Crystal, System, Theory, Remark, Infrared intensity per cell for polarization perpendicular to the surface [km/mol]
"SiO₂(101) (α-cristobalite, 4.9 single silanols/nm²)", "band of the O-H stretch of OH bonded to Si (one mode per cell) at the reacting site after the step O-H* + SiMe3(OMe) → O-SiMe2(OMe)* + CH4, 1.6 nm² per periodic cell", rev-vdW-DF2, not checked against measurements; the product may have lower forms, 1.6